cubic perovskite calcium tin oxide in Pm-3m, #221 / WC (remark: without LO-TO splitting) / top zone-centre optical mode 754 cm^-1
tantalum platinum telluride TaPtTe4 in P2/m, #10 / LDA / electronic DOS in a window of about ±0.2 eV centered on the Fermi energy 0.609 states/eV per atom